Pd3Ti on amorphous ZrO2 / r²SCAN (remark: a learned potential made the glass) / electrode work function (WF) after interface cleavage: 4.26 eV / unrelaxed interfacial separation energy per unit area: 1.87 J/m²